First-principles data

wurtzite GaN (space group P63mc), Cr on Ga's site, charge +1, spin 1, about C3v symmetry, nucleus: N with 4 Ga at 1.94 to 1.95 Å, 3.75 Å from the atom with the most spin, mean of 6 alike
functional: HSE06
smallest-magnitude principal value of the ¹⁴N hyperfine tensor: 0.30 MHz
intermediate-magnitude principal value of the ¹⁴N hyperfine tensor: 0.36 MHz
principal ¹⁴N hyperfine coupling constant of largest magnitude: 0.69 MHz
core contribution to A_iso(¹⁴N): -0.04 MHz

beta-Si3N4, substitutional gold on the silicon site, charge 0, spin 1/2, about C1 symmetry, nucleus: N with 2 Si at 1.69 Å and 1 Au at 2.14 Å, with the most spin
functional: HSE06
remark: the ground state is unsure
smallest-magnitude principal value of the ¹⁴N hyperfine tensor: 25.4 MHz
intermediate-magnitude principal value of the ¹⁴N hyperfine tensor: 26.1 MHz
principal ¹⁴N hyperfine coupling constant of largest magnitude: 81.3 MHz
core contribution to A_iso(¹⁴N): -18.1 MHz

h-BN, vacancy–hydrogen complex (Vac_N–H_i), at the measured lattice, charge -1, spin 1/2, about Cs symmetry, nucleus: N with 3 B at 1.45 to 1.58 Å, 1.58 Å from the atom with the most spin, mean of 2 alike
functional: HSE06
smallest-magnitude principal value of the ¹⁴N hyperfine tensor: -2.25 MHz
intermediate-magnitude principal value of the ¹⁴N hyperfine tensor: -3.16 MHz
principal ¹⁴N hyperfine coupling constant of largest magnitude: -3.39 MHz
core contribution to A_iso(¹⁴N): 0.19 MHz

Si2N2O (space group Cmc21), vacancy of O next to a vacancy of Si, charge 0, spin 1, about C1 symmetry, nucleus: N with 2 Si at 1.69 Å, with the most spin
functional: HSE06
remark: the ground state is unsure
smallest-magnitude principal value of the ¹⁴N hyperfine tensor: 4.75 MHz
intermediate-magnitude principal value of the ¹⁴N hyperfine tensor: 5.26 MHz
principal ¹⁴N hyperfine coupling constant of largest magnitude: 59.7 MHz
core contribution to A_iso(¹⁴N): -17.9 MHz

w-AlN, carbon–vacancy complex (C_N–Vac_N), charge +1, spin 1/2, about Cs symmetry, nucleus: N with 4 Al at 1.89 to 1.92 Å, 3.7 Å from the atom with the most spin
functional: HSE06
smallest-magnitude principal value of the ¹⁴N hyperfine tensor: 4.43 MHz
intermediate-magnitude principal value of the ¹⁴N hyperfine tensor: 4.50 MHz
principal ¹⁴N hyperfine coupling constant of largest magnitude: 9.62 MHz
core contribution to A_iso(¹⁴N): -1.55 MHz